Relaxed structures from a DFT study of CF2 adsorbed on α-cristobalite SiO2(101) with 4.9 OCH3 per nm²

They can include metastable forms and reference structures, such as a clean host or a free molecule. Learned potentials proposed many of the starting structures, and made any amorphous part.

A slab (C9F2H32O64Si32), relaxed in r2SCAN+rVV10 with the first 40 atoms held:
139
Lattice="12.8567 0 0 -2.0524 12.6918 0 0 0 27" pbc="T T F"
H 7.08 2.814 5
H 3.353 5.987 5
H -0.375 9.16 5
H 8.755 12.333 5
H 1.73 0.184 5.474
H 10.859 3.357 5.474
H 7.132 6.53 5.474
H 3.405 9.703 5.474
O 5.86 1.102 6.332
O 2.133 4.275 6.332
O 11.262 7.448 6.332
O 7.535 10.621 6.332
Si 6.589 2.542 6.355
Si 2.862 5.715 6.355
Si -0.866 8.888 6.355
Si 8.264 12.061 6.355
Si 2.254 0.294 6.843
O 9.267 0.518 6.773
Si 11.383 3.467 6.843
O 5.539 3.691 6.773
Si 7.656 6.64 6.843
O 1.812 6.864 6.773
Si 3.929 9.813 6.843
O 10.941 10.037 6.773
O 0 2.816 6.898
O 9.129 5.989 6.898
O 5.402 9.162 6.898
O 1.675 12.335 6.898
Si 5.232 0.017 7.345
O 2.383 1.84 7.29
Si 1.505 3.19 7.345
O 11.512 5.013 7.29
Si 10.634 6.363 7.345
O 7.785 8.186 7.29
Si 6.907 9.536 7.345
O 4.058 11.358 7.29
O 7.806 2.577 7.414
O 4.078 5.75 7.414
O 0.351 8.923 7.414
O 9.48 12.096 7.414
Si 9.105 1.718 7.845
Si 5.376 4.891 7.844
Si 1.648 8.065 7.843
Si 10.779 11.237 7.843
O 10.406 2.675 7.865
O 6.678 5.849 7.866
O 2.954 9.017 7.866
O -0.775 12.193 7.865
O 5.264 0.655 8.829
O 1.537 3.828 8.829
O 10.665 6.998 8.831
O 6.937 10.159 8.838
O 8.916 1.115 9.33
O 5.179 4.294 9.329
O 1.435 7.467 9.324
O 10.583 10.631 9.324
Si 4.704 0.385 10.319
O 0.205 2.144 10.306
Si 0.976 3.564 10.319
O 9.338 5.319 10.318
Si 10.11 6.739 10.323
Si 6.395 9.911 10.335
O 1.905 11.645 10.305
O 5.649 8.475 10.36
O 3.665 1.543 10.737
O -0.049 4.736 10.734
O 9.088 7.915 10.741
O 5.36 11.074 10.748
Si 9.531 1.282 10.816
Si 5.793 4.435 10.817
O 3.533 6.959 10.846
Si 2.061 7.625 10.804
Si -1.64 10.803 10.801
O 10.999 0.617 10.911
O 7.268 3.789 10.895
O -0.176 10.132 10.877
O 9.672 2.842 11.216
O 5.925 5.994 11.242
O 2.223 9.178 11.218
O -1.496 12.363 11.193
Si 12.518 1.01 11.316
Si 8.78 4.184 11.318
Si 5.031 7.332 11.302
Si 1.334 10.525 11.315
O 5.922 0.428 11.38
O 2.193 3.595 11.38
O 11.324 6.773 11.387
O 7.612 9.959 11.396
O 8.539 0.529 11.844
Si 3.485 2.738 11.82
O 4.816 3.662 11.837
Si -0.232 5.924 11.822
O 1.085 6.869 11.84
Si 8.918 9.111 11.821
O 10.234 10.054 11.84
Si 5.17 12.275 11.822
O -0.229 1.597 12.821
O 8.86 4.779 12.824
O 5.075 7.948 12.825
O 1.406 11.125 12.816
O 3.202 2.198 13.314
O -0.506 5.384 13.317
O 8.661 8.576 13.324
O 4.888 11.738 13.318
H 0.694 3.738 13.745
H 9.807 6.889 13.738
H 6.175 10.15 13.728
H 1.027 0.282 13.827
H 4.399 0.552 13.751
F 4.013 6.228 13.778
H 10.111 3.521 13.903
H 6.661 6.04 13.857
C 0.075 0.801 13.962
C 9.123 3.981 13.975
C 4.914 7.252 13.985
H 10.624 8.445 14.022
H 1.115 9.399 13.963
H 2.751 10.099 14.017
C 1.686 10.332 13.97
C 4.192 1.559 14.118
H 5.121 2.136 14.126
H 8.366 3.201 14.096
C 0.5 4.748 14.111
H 1.43 5.321 14.096
C 9.671 7.913 14.088
C 5.881 11.119 14.135
H 12.141 0.069 14.151
H 6.765 11.756 14.219
C 6.185 6.713 14.57
H 0.153 1.47 14.819
H 9.098 4.638 14.844
H 6.859 7.546 14.76
H 1.402 10.914 14.847
F 4.304 8.092 14.873
H 3.802 1.502 15.135
H 0.126 4.699 15.133
H 9.345 7.903 15.129
H 5.447 10.97 15.123
H 5.96 6.184 15.495

A slab (C9F2H32O64Si32), relaxed in r2SCAN+rVV10 with the first 40 atoms held:
139
Lattice="12.8567 0 0 -2.0524 12.6918 0 0 0 27" pbc="T T F"
H 7.08 2.814 5
H 3.353 5.987 5
H -0.375 9.16 5
H 8.755 12.333 5
H 1.73 0.184 5.474
H 10.859 3.357 5.474
H 7.132 6.53 5.474
H 3.405 9.703 5.474
O 5.86 1.102 6.332
O 2.133 4.275 6.332
O 11.262 7.448 6.332
O 7.535 10.621 6.332
Si 6.589 2.542 6.355
Si 2.862 5.715 6.355
Si -0.866 8.888 6.355
Si 8.264 12.061 6.355
Si 2.254 0.294 6.843
O 9.267 0.518 6.773
Si 11.383 3.467 6.843
O 5.539 3.691 6.773
Si 7.656 6.64 6.843
O 1.812 6.864 6.773
Si 3.929 9.813 6.843
O 10.941 10.037 6.773
O 0 2.816 6.898
O 9.129 5.989 6.898
O 5.402 9.162 6.898
O 1.675 12.335 6.898
Si 5.232 0.017 7.345
O 2.383 1.84 7.29
Si 1.505 3.19 7.345
O 11.512 5.013 7.29
Si 10.634 6.363 7.345
O 7.785 8.186 7.29
Si 6.907 9.536 7.345
O 4.058 11.358 7.29
O 7.806 2.577 7.414
O 4.078 5.75 7.414
O 0.351 8.923 7.414
O 9.48 12.096 7.414
Si 9.104 1.717 7.843
Si 5.378 4.892 7.847
Si 1.646 8.064 7.841
Si 10.78 11.238 7.839
O 10.406 2.674 7.866
O 6.679 5.849 7.865
O 2.954 9.015 7.867
O -0.775 12.194 7.864
O 5.261 0.651 8.831
O 1.542 3.828 8.829
O 10.653 6.997 8.833
O 6.947 10.157 8.841
O 8.909 1.099 9.32
O 5.196 4.301 9.339
O 1.414 7.463 9.319
O 10.586 10.629 9.316
Si 4.712 0.375 10.323
O 0.202 2.148 10.302
Si 0.977 3.566 10.317
O 9.339 5.301 10.313
Si 10.108 6.723 10.328
O 5.65 8.451 10.322
Si 6.401 9.884 10.335
O 1.916 11.633 10.318
O -0.045 4.737 10.734
Si 9.539 1.258 10.799
O 3.675 1.532 10.751
Si 5.797 4.449 10.833
O 3.517 6.929 10.819
Si 2.05 7.608 10.793
O 9.079 7.89 10.765
Si -1.634 10.81 10.789
O 5.366 11.045 10.761
O 11.008 0.594 10.88
O 7.272 3.804 10.933
O -0.175 10.129 10.867
O 9.68 2.818 11.191
O 2.22 9.159 11.217
O -1.473 12.371 11.172
Si 12.519 1.003 11.299
Si 8.801 4.165 11.328
O 5.905 6.003 11.276
Si 5.004 7.346 11.295
Si 1.333 10.507 11.316
O 5.94 0.421 11.373
O 2.192 3.587 11.382
O 11.324 6.76 11.383
O 7.602 9.905 11.419
O 8.559 0.5 11.835
Si 3.486 2.733 11.822
O 4.809 3.67 11.843
Si -0.235 5.92 11.828
O 1.093 6.852 11.848
Si 8.949 9.102 11.831
O 10.217 10.094 11.822
Si 5.181 12.261 11.817
O -0.25 1.576 12.812
O 8.935 4.736 12.833
O 4.977 7.991 12.786
O 1.404 11.093 12.824
H 7.624 6.951 13.136
O 3.204 2.204 13.322
O -0.506 5.355 13.315
O 4.891 11.747 13.323
O 8.896 8.597 13.368
H 4.346 0.513 13.73
H 10.196 3.32 13.695
H 0.651 3.68 13.743
H 3.316 7.169 13.734
H 0.971 0.25 13.848
H 5.954 10.021 13.761
C 0.003 0.748 13.944
C 4.392 7.305 13.885
C 8.006 7.624 13.904
H 1.245 9.325 13.925
C 9.401 4.018 13.969
H 4.857 6.324 14.033
H 2.81 10.182 14.037
C 1.727 10.307 13.967
C 4.187 1.526 14.103
H 5.139 2.065 14.089
C 0.478 4.695 14.105
H 1.425 5.243 14.093
C 5.858 11.053 14.106
H 6.836 11.541 14.054
H 10.024 12.685 14.063
C 11.466 8.511 14.294
H 8.578 3.469 14.433
H 7.171 8.126 14.396
H 8.556 7.032 14.635
H 9.805 4.741 14.677
H 0.016 1.39 14.825
H 4.548 7.909 14.78
F 11.239 9.687 14.825
H 1.366 10.838 14.849
H 3.819 1.481 15.128
H 0.106 4.658 15.13
H 5.514 11.06 15.141
F 10.987 7.662 15.168

A slab (C9F2H32O64Si32), relaxed in r2SCAN+rVV10 with the first 40 atoms held:
139
Lattice="12.8567 0 0 -2.0524 12.6918 0 0 0 27" pbc="T T F"
H 7.08 2.814 5
H 3.353 5.987 5
H -0.375 9.16 5
H 8.755 12.333 5
H 1.73 0.184 5.474
H 10.859 3.357 5.474
H 7.132 6.53 5.474
H 3.405 9.703 5.474
O 5.86 1.102 6.332
O 2.133 4.275 6.332
O 11.262 7.448 6.332
O 7.535 10.621 6.332
Si 6.589 2.542 6.355
Si 2.862 5.715 6.355
Si -0.866 8.888 6.355
Si 8.264 12.061 6.355
Si 2.254 0.294 6.843
O 9.267 0.518 6.773
Si 11.383 3.467 6.843
O 5.539 3.691 6.773
Si 7.656 6.64 6.843
O 1.812 6.864 6.773
Si 3.929 9.813 6.843
O 10.941 10.037 6.773
O 0 2.816 6.898
O 9.129 5.989 6.898
O 5.402 9.162 6.898
O 1.675 12.335 6.898
Si 5.232 0.017 7.345
O 2.383 1.84 7.29
Si 1.505 3.19 7.345
O 11.512 5.013 7.29
Si 10.634 6.363 7.345
O 7.785 8.186 7.29
Si 6.907 9.536 7.345
O 4.058 11.358 7.29
O 7.806 2.577 7.414
O 4.078 5.75 7.414
O 0.351 8.923 7.414
O 9.48 12.096 7.414
Si 9.104 1.719 7.843
Si 5.375 4.889 7.841
Si 10.777 11.239 7.84
O 10.407 2.674 7.865
O 6.677 5.847 7.865
Si 1.652 8.063 7.85
O 2.952 9.023 7.863
O -0.774 12.191 7.867
O 5.269 0.657 8.83
O 1.538 3.834 8.827
O 10.661 7.007 8.828
O 6.921 10.147 8.843
O 8.911 1.12 9.328
O 5.175 4.26 9.312
O 1.488 7.459 9.337
O 10.552 10.651 9.324
Si 4.722 0.422 10.328
O 0.22 2.15 10.305
Si 0.973 3.58 10.316
O 9.29 5.345 10.289
Si 10.082 6.754 10.311
Si 6.377 9.94 10.347
O 5.592 8.532 10.433
O 1.928 11.682 10.355
O 3.687 1.593 10.726
O -0.064 4.743 10.725
O 9.071 7.941 10.727
O 5.376 11.142 10.736
Si 9.538 1.31 10.805
Si 5.798 4.445 10.79
Si 2.064 7.65 10.842
O -0.197 10.149 10.834
Si -1.661 10.819 10.794
O 11 0.634 10.892
O 7.26 3.768 10.893
O 3.533 6.993 10.984
O 5.96 6.014 11.13
O 9.69 2.876 11.18
O 2.194 9.216 11.201
O -1.509 12.371 11.217
Si 12.513 1.028 11.314
Si 8.769 4.198 11.293
Si 1.299 10.551 11.31
O 5.937 0.485 11.392
O 2.185 3.623 11.383
O 11.283 6.765 11.389
Si 5.062 7.334 11.373
O 7.609 9.993 11.393
Si 3.489 2.778 11.814
O 4.803 3.731 11.843
Si -0.259 5.932 11.811
O 1.04 6.893 11.83
Si 8.905 9.132 11.814
O 10.23 10.063 11.845
Si 5.185 12.327 11.826
O 8.552 0.584 11.855
O -0.264 1.634 12.814
O 8.857 4.801 12.796
O 1.282 11.148 12.818
O 5.221 7.747 12.943
O 3.212 2.227 13.307
O -0.528 5.385 13.307
O 8.638 8.594 13.313
O 4.923 11.782 13.322
H 6.933 6.695 13.5
H 9.783 6.905 13.728
H 4.311 0.517 13.754
H 0.678 3.749 13.753
H 0.668 9.438 13.848
H 6.051 10.091 13.765
H -0.515 10.771 13.788
H 10.068 3.56 13.934
C 9.064 3.991 13.949
C 5.947 6.949 13.885
C 0.549 10.527 13.866
H 1.066 0.611 14.025
C 0.003 0.857 13.975
H 5.164 2.055 14.029
H 8.324 3.186 14.006
H 6.884 11.643 14.019
H 10.218 12.626 13.985
C 4.196 1.549 14.09
C 0.486 4.765 14.101
H 1.415 5.34 14.067
H 5.395 6.033 14.113
C 9.623 7.92 14.096
H 10.575 8.459 14.075
C 5.925 11.124 14.095
C 3.014 8.217 14.179
F 3.526 9.291 14.72
H 12.589 1.456 14.845
H 8.961 4.63 14.826
H 6.06 7.54 14.794
H 0.933 10.906 14.814
F 3.274 7.262 15.05
H 3.856 1.56 15.126
H 0.125 4.736 15.129
H 9.258 7.884 15.123
H 5.596 11.129 15.134

A slab (C9F2H32O64Si32), relaxed in r2SCAN+rVV10 with the first 40 atoms held:
139
Lattice="12.8567 0 0 -2.0524 12.6918 0 0 0 27" pbc="T T F"
H 7.08 2.814 5
H 3.353 5.987 5
H -0.375 9.16 5
H 8.755 12.333 5
H 1.73 0.184 5.474
H 10.859 3.357 5.474
H 7.132 6.53 5.474
H 3.405 9.703 5.474
O 5.86 1.102 6.332
O 2.133 4.275 6.332
O 11.262 7.448 6.332
O 7.535 10.621 6.332
Si 6.589 2.542 6.355
Si 2.862 5.715 6.355
Si -0.866 8.888 6.355
Si 8.264 12.061 6.355
Si 2.254 0.294 6.843
O 9.267 0.518 6.773
Si 11.383 3.467 6.843
O 5.539 3.691 6.773
Si 7.656 6.64 6.843
O 1.812 6.864 6.773
Si 3.929 9.813 6.843
O 10.941 10.037 6.773
O 0 2.816 6.898
O 9.129 5.989 6.898
O 5.402 9.162 6.898
O 1.675 12.335 6.898
Si 5.232 0.017 7.345
O 2.383 1.84 7.29
Si 1.505 3.19 7.345
O 11.512 5.013 7.29
Si 10.634 6.363 7.345
O 7.785 8.186 7.29
Si 6.907 9.536 7.345
O 4.058 11.358 7.29
O 7.806 2.577 7.414
O 4.078 5.75 7.414
O 0.351 8.923 7.414
O 9.48 12.096 7.414
Si 9.105 1.718 7.845
Si 5.376 4.891 7.844
Si 1.648 8.065 7.843
Si 10.779 11.238 7.843
O 10.406 2.675 7.865
O 6.678 5.849 7.866
O 2.954 9.017 7.866
O -0.775 12.193 7.865
O 5.264 0.658 8.828
O 1.537 3.828 8.829
O 10.664 6.998 8.831
O 6.936 10.158 8.838
O 8.916 1.115 9.33
O 5.18 4.292 9.329
O 1.435 7.467 9.324
O 10.586 10.632 9.325
Si 4.704 0.386 10.317
O 0.204 2.145 10.305
Si 0.975 3.565 10.318
O 9.336 5.32 10.319
Si 10.109 6.74 10.323
Si 6.394 9.911 10.337
O 1.905 11.645 10.3
O 5.647 8.476 10.365
O 3.663 1.542 10.736
O -0.049 4.737 10.734
O 9.088 7.916 10.741
O 5.36 11.075 10.749
Si 9.531 1.281 10.816
Si 5.793 4.434 10.817
O 3.533 6.958 10.847
Si 2.061 7.625 10.804
Si -1.639 10.804 10.802
O 10.998 0.616 10.912
O 7.269 3.789 10.897
O -0.174 10.135 10.886
O 9.673 2.841 11.214
O 5.925 5.993 11.241
O 2.224 9.178 11.217
O -1.497 12.364 11.195
Si 12.517 1.012 11.316
Si 8.781 4.184 11.319
Si 5.03 7.33 11.304
Si 1.338 10.527 11.314
O 5.923 0.431 11.377
O 2.192 3.596 11.379
O 11.323 6.773 11.388
O 7.612 9.959 11.397
O 8.538 0.529 11.844
Si 3.484 2.737 11.819
O 4.816 3.661 11.837
Si -0.232 5.925 11.822
O 1.085 6.87 11.84
Si 8.918 9.112 11.821
O 10.234 10.055 11.84
Si 5.168 12.277 11.822
O -0.229 1.602 12.82
O 8.863 4.775 12.826
O 5.074 7.939 12.83
O 1.424 11.134 12.811
O 3.2 2.198 13.313
O -0.505 5.384 13.317
O 8.662 8.576 13.324
O 4.881 11.741 13.318
H 4.417 0.563 13.738
H 0.705 3.746 13.745
H 9.802 6.885 13.741
H 6.149 10.139 13.729
H 1.02 0.283 13.83
H 6.672 6.03 13.845
F 4.023 6.21 13.778
H 10.15 3.546 13.897
H 2.663 9.896 13.932
C 0.072 0.808 13.964
C 9.15 3.978 13.972
C 4.921 7.236 13.987
H 10.629 8.438 14.01
C 1.667 10.341 13.972
C 4.19 1.56 14.119
H 5.108 2.153 14.149
H 8.414 3.177 14.089
C 0.504 4.754 14.111
H 1.43 5.334 14.1
C 9.673 7.913 14.086
H 0.92 9.548 14.072
C 5.864 11.111 14.136
H 12.133 0.082 14.156
H 6.756 11.738 14.223
C 6.197 6.698 14.564
H 0.155 1.48 14.818
H 9.107 4.63 14.845
H 6.868 7.533 14.755
H 1.604 10.999 14.839
F 4.313 8.069 14.883
H 3.787 1.48 15.129
H 0.128 4.701 15.134
H 9.354 7.91 15.129
H 5.427 10.967 15.124
H 5.978 6.164 15.487

A slab (C9F2H32O64Si32), relaxed in r2SCAN+rVV10 with the first 40 atoms held:
139
Lattice="12.8567 0 0 -2.0524 12.6918 0 0 0 27" pbc="T T F"
H 7.08 2.814 5
H 3.353 5.987 5
H -0.375 9.16 5
H 8.755 12.333 5
H 1.73 0.184 5.474
H 10.859 3.357 5.474
H 7.132 6.53 5.474
H 3.405 9.703 5.474
O 5.86 1.102 6.332
O 2.133 4.275 6.332
O 11.262 7.448 6.332
O 7.535 10.621 6.332
Si 6.589 2.542 6.355
Si 2.862 5.715 6.355
Si -0.866 8.888 6.355
Si 8.264 12.061 6.355
Si 2.254 0.294 6.843
O 9.267 0.518 6.773
Si 11.383 3.467 6.843
O 5.539 3.691 6.773
Si 7.656 6.64 6.843
O 1.812 6.864 6.773
Si 3.929 9.813 6.843
O 10.941 10.037 6.773
O 0 2.816 6.898
O 9.129 5.989 6.898
O 5.402 9.162 6.898
O 1.675 12.335 6.898
Si 5.232 0.017 7.345
O 2.383 1.84 7.29
Si 1.505 3.19 7.345
O 11.512 5.013 7.29
Si 10.634 6.363 7.345
O 7.785 8.186 7.29
Si 6.907 9.536 7.345
O 4.058 11.358 7.29
O 7.806 2.577 7.414
O 4.078 5.75 7.414
O 0.351 8.923 7.414
O 9.48 12.096 7.414
Si 9.105 1.72 7.842
Si 5.376 4.889 7.846
Si 1.649 8.064 7.843
Si 10.779 11.237 7.844
O 10.408 2.674 7.865
O 6.677 5.849 7.865
O 2.953 9.02 7.866
O -0.775 12.194 7.865
O 5.267 0.649 8.834
O 1.531 3.837 8.824
O 10.665 7.004 8.828
O 6.917 10.167 8.835
O 8.912 1.119 9.326
O 5.19 4.27 9.324
O 1.449 7.464 9.327
O 10.59 10.635 9.329
Si 4.713 0.394 10.329
O 0.233 2.136 10.308
Si 0.978 3.57 10.314
O 9.337 5.308 10.29
Si 10.101 6.732 10.315
Si 6.376 9.909 10.333
O 1.909 11.656 10.326
O 5.612 8.486 10.355
O 3.679 1.559 10.744
O -0.06 4.728 10.738
O 9.074 7.902 10.736
Si 9.543 1.287 10.804
Si 5.807 4.434 10.81
Si 2.07 7.619 10.81
Si -1.645 10.797 10.813
O 5.348 11.071 10.775
O 11.01 0.62 10.882
O 7.277 3.778 10.91
O 3.537 6.95 10.884
O -0.175 10.136 10.901
O 9.687 2.844 11.212
O 5.951 5.998 11.19
O 2.222 9.176 11.221
O -1.504 12.354 11.219
Si 12.521 1.011 11.313
Si 8.792 4.186 11.316
Si 5.048 7.328 11.323
Si 1.339 10.525 11.324
O 5.932 0.444 11.393
O 2.203 3.625 11.362
O 11.315 6.772 11.38
O 7.61 9.96 11.373
O 8.564 0.523 11.833
Si 3.486 2.761 11.815
O 4.814 3.692 11.845
Si -0.242 5.925 11.816
O 1.079 6.866 11.838
Si 8.901 9.101 11.812
O 10.226 10.035 11.841
Si 5.183 12.295 11.823
O -0.252 1.615 12.813
O 8.912 4.819 12.799
O 1.437 11.125 12.825
O 5.118 7.857 12.854
O 3.158 2.234 13.305
O -0.521 5.393 13.315
O 8.609 8.571 13.311
O 4.939 11.772 13.347
H 5.738 9.867 13.563
H 0.663 3.724 13.704
H 9.867 6.952 13.679
H 4.391 0.618 13.76
H 9.903 3.283 13.799
H 6.468 6.591 13.803
H 0.875 0.252 13.902
H 2.484 9.696 13.912
H 6.879 11.195 13.879
C -0.055 0.821 13.977
C 9.203 4.1 13.992
C 5.483 7.035 13.96
C 1.592 10.323 13.99
C 5.843 10.865 13.987
H 11.965 0.132 14.129
C 4.124 1.605 14.145
C 0.465 4.721 14.099
H 1.399 5.29 14.122
H 4.746 6.242 14.116
C 9.594 7.917 14.109
H 0.717 9.685 14.147
H 5.027 2.213 14.219
H 10.491 8.535 14.202
H 8.283 3.694 14.42
H 9.661 4.795 14.696
C 7.385 1.174 14.765
H 0.008 1.496 14.83
H 5.515 7.671 14.845
H 1.701 10.994 14.842
F 8.627 0.834 15.018
H 5.584 10.841 15.046
H 3.68 1.496 15.135
H 0.075 4.638 15.114
H 9.164 7.762 15.099
F 6.695 0.612 15.733

A slab (C8H32O64Si32), relaxed in r2SCAN+rVV10 with the first 40 atoms held:
136
Lattice="12.8567 0 0 -2.0524 12.6918 0 0 0 27" pbc="T T F"
H 7.08 2.814 5
H 3.353 5.987 5
H -0.375 9.16 5
H 8.755 12.333 5
H 1.73 0.184 5.474
H 10.859 3.357 5.474
H 7.132 6.53 5.474
H 3.405 9.703 5.474
O 5.86 1.102 6.332
O 2.133 4.275 6.332
O 11.262 7.448 6.332
O 7.535 10.621 6.332
Si 6.589 2.542 6.355
Si 2.862 5.715 6.355
Si -0.866 8.888 6.355
Si 8.264 12.061 6.355
Si 2.254 0.294 6.843
O 9.267 0.518 6.773
Si 11.383 3.467 6.843
O 5.539 3.691 6.773
Si 7.656 6.64 6.843
O 1.812 6.864 6.773
Si 3.929 9.813 6.843
O 10.941 10.037 6.773
O 0 2.816 6.898
O 9.129 5.989 6.898
O 5.402 9.162 6.898
O 1.675 12.335 6.898
Si 5.232 0.017 7.345
O 2.383 1.84 7.29
Si 1.505 3.19 7.345
O 11.512 5.013 7.29
Si 10.634 6.363 7.345
O 7.785 8.186 7.29
Si 6.907 9.536 7.345
O 4.058 11.358 7.29
O 7.806 2.577 7.414
O 4.078 5.75 7.414
O 0.351 8.923 7.414
O 9.48 12.096 7.414
Si 9.104 1.716 7.843
Si 5.378 4.891 7.847
Si 1.647 8.064 7.841
Si 10.779 11.238 7.841
O 10.406 2.674 7.866
O 6.679 5.849 7.865
O 2.953 9.016 7.867
O -0.775 12.194 7.864
O 5.267 0.657 8.829
O 1.544 3.831 8.828
O 10.649 6.993 8.837
O 6.945 10.162 8.837
O 8.908 1.092 9.317
O 5.195 4.299 9.337
O 1.421 7.462 9.319
O 10.592 10.631 9.321
Si 4.717 0.383 10.319
O 0.2 2.153 10.296
Si 0.979 3.567 10.315
O 9.343 5.318 10.349
Si 10.113 6.739 10.34
O 5.664 8.463 10.338
Si 6.411 9.898 10.336
O 1.917 11.643 10.305
O 3.679 1.54 10.745
O -0.041 4.741 10.731
Si 9.541 1.258 10.794
Si 5.802 4.449 10.829
O 3.53 6.939 10.82
Si 2.063 7.615 10.791
O 9.09 7.907 10.78
Si -1.632 10.816 10.796
O 5.369 11.056 10.756
O 11.009 0.591 10.877
O 7.275 3.8 10.925
O -0.17 10.135 10.881
O 9.688 2.82 11.171
O 2.227 9.167 11.207
O -1.47 12.379 11.172
Si 12.518 1.008 11.294
Si 8.802 4.16 11.333
O 5.917 6.004 11.264
Si 5.02 7.348 11.3
Si 1.343 10.518 11.307
O 5.94 0.425 11.374
O 2.193 3.589 11.38
O 11.342 6.782 11.385
O 7.622 9.94 11.402
O 8.558 0.512 11.836
Si 3.49 2.738 11.82
O 4.812 3.677 11.843
Si -0.224 5.925 11.823
O 1.104 6.86 11.847
Si 8.949 9.12 11.849
O 10.231 10.099 11.838
Si 5.183 12.266 11.818
O -0.255 1.594 12.802
O 4.995 7.971 12.8
O 1.436 11.114 12.811
O 8.926 4.687 12.857
H 7.632 6.95 13.129
O 3.206 2.206 13.318
O -0.494 5.372 13.314
O 4.897 11.747 13.322
O 8.856 8.63 13.379
H 4.375 0.531 13.72
H 10.309 3.412 13.744
H 0.649 3.682 13.719
H 3.396 7.04 13.754
H 5.966 10.021 13.755
H 0.936 0.268 13.87
C -0.029 0.776 13.947
C 4.463 7.24 13.897
C 8.045 7.592 13.908
H 2.662 9.863 13.921
C 9.345 3.882 13.953
H 4.988 6.289 14.031
H 0.914 9.518 14.049
C 1.665 10.309 13.962
H 6.844 11.542 14.048
H 12.035 0.031 14.062
C 4.191 1.536 14.104
H 5.132 2.094 14.113
C 0.487 4.693 14.094
H 1.44 5.232 14.084
C 5.867 11.052 14.101
H 8.604 3.108 14.175
H 7.225 8.03 14.483
H 8.662 6.978 14.564
H -0.021 1.427 14.821
H 9.453 4.534 14.819
H 4.589 7.845 14.796
H 1.599 10.956 14.837
H 3.808 1.47 15.123
H 0.118 4.647 15.119
H 5.525 11.056 15.136

A slab (C8H32O64Si32), relaxed in r2SCAN+rVV10 with the first 40 atoms held:
136
Lattice="12.8567 0 0 -2.0524 12.6918 0 0 0 27" pbc="T T F"
H 7.08 2.814 5
H 3.353 5.987 5
H -0.375 9.16 5
H 8.755 12.333 5
H 1.73 0.184 5.474
H 10.859 3.357 5.474
H 7.132 6.53 5.474
H 3.405 9.703 5.474
O 5.86 1.102 6.332
O 2.133 4.275 6.332
O 11.262 7.448 6.332
O 7.535 10.621 6.332
Si 6.589 2.542 6.355
Si 2.862 5.715 6.355
Si -0.866 8.888 6.355
Si 8.264 12.061 6.355
Si 2.254 0.294 6.843
O 9.267 0.518 6.773
Si 11.383 3.467 6.843
O 5.539 3.691 6.773
Si 7.656 6.64 6.843
O 1.812 6.864 6.773
Si 3.929 9.813 6.843
O 10.941 10.037 6.773
O 0 2.816 6.898
O 9.129 5.989 6.898
O 5.402 9.162 6.898
O 1.675 12.335 6.898
Si 5.232 0.017 7.345
O 2.383 1.84 7.29
Si 1.505 3.19 7.345
O 11.512 5.013 7.29
Si 10.634 6.363 7.345
O 7.785 8.186 7.29
Si 6.907 9.536 7.345
O 4.058 11.358 7.29
O 7.806 2.577 7.414
O 4.078 5.75 7.414
O 0.351 8.923 7.414
O 9.48 12.096 7.414
Si 9.104 1.718 7.844
Si 5.377 4.891 7.844
Si 1.65 8.064 7.844
Si 10.779 11.237 7.844
O 10.407 2.674 7.865
O 6.679 5.848 7.865
O 2.952 9.02 7.865
O -0.775 12.193 7.865
O 5.259 0.653 8.831
O 1.532 3.826 8.831
O 10.661 6.999 8.831
O 6.934 10.172 8.831
O 8.908 1.115 9.327
O 5.182 4.289 9.328
O 1.455 7.462 9.328
O 10.584 10.635 9.328
Si 4.688 0.405 10.319
O 0.186 2.16 10.319
Si 0.961 3.578 10.319
O 9.316 5.332 10.319
Si 10.09 6.751 10.319
O 5.589 8.505 10.318
Si 6.363 9.924 10.319
O 1.861 11.679 10.318
O 3.669 1.586 10.724
O -0.058 4.759 10.724
O 9.07 7.932 10.724
O 5.343 11.105 10.724
Si 9.516 1.291 10.814
Si 5.789 4.465 10.815
Si 2.062 7.638 10.815
Si -1.666 10.81 10.815
O 10.981 0.622 10.917
O 7.254 3.796 10.92
O 3.527 6.97 10.92
O -0.201 10.142 10.919
O 9.664 2.853 11.202
O 5.936 6.026 11.203
O 2.209 9.2 11.204
O -1.519 12.372 11.203
Si 12.497 1.022 11.322
Si 8.771 4.194 11.323
Si 5.044 7.368 11.323
Si 1.316 10.541 11.322
O 5.899 0.442 11.388
O 2.172 3.615 11.388
O 11.302 6.788 11.388
O 7.574 9.961 11.387
O 8.518 0.548 11.844
Si 3.478 2.771 11.814
O 4.791 3.722 11.844
Si -0.249 5.944 11.814
O 1.063 6.895 11.844
Si 8.88 9.117 11.814
O 10.193 10.068 11.844
Si 5.153 12.289 11.814
O -0.255 1.609 12.829
O 8.88 4.781 12.829
O 5.153 7.957 12.828
O 1.424 11.131 12.828
O 3.202 2.22 13.308
O -0.525 5.394 13.308
O 8.603 8.567 13.308
O 4.877 11.74 13.308
H 4.382 0.557 13.723
H 0.649 3.727 13.723
H 9.78 6.901 13.72
H 6.057 10.076 13.722
H 0.961 0.29 13.877
H 10.092 3.446 13.861
H 6.364 6.626 13.865
H 2.634 9.803 13.871
C -0.001 0.799 13.972
C 9.143 3.975 13.973
C 5.413 7.153 13.973
C 1.68 10.325 13.973
H 12.064 0.057 14.112
C 4.194 1.565 14.097
H 5.131 2.129 14.095
H 8.34 3.251 14.136
C 0.466 4.736 14.096
H 1.406 5.296 14.091
H 4.611 6.425 14.133
C 9.593 7.908 14.096
H 10.531 8.471 14.097
H 0.88 9.594 14.126
C 5.869 11.084 14.097
H 6.806 11.648 14.095
H 0.027 1.456 14.841
H 9.205 4.638 14.836
H 5.469 7.816 14.837
H 1.727 10.986 14.838
H 3.816 1.509 15.118
H 0.091 4.683 15.118
H 9.214 7.85 15.117
H 5.491 11.027 15.118
